First-principles data

At the MS2 level, tungsten (Im-3m) shows a density of electronic states g(E) within roughly 0.4 eV on either side of the Fermi level of 0.475 states/eV per atom. At the PET-OMat-S (machine-learned potential) level, CdHgZn₃S₅ (R3m) shows a formation enthalpy of -0.61 eV/atom.